Simulation summary

Calculations on Ba2Au3Zn4Ge (P-4m2) with LAK (remark: doubtful: it includes the strain energy of another functional's geometry) yield an energy of formation of -0.5 eV per atom.
With r²SCAN, we obtain for Sc5IrZn4 (P4/mmm) an energy of formation of -0.6 eV per atom.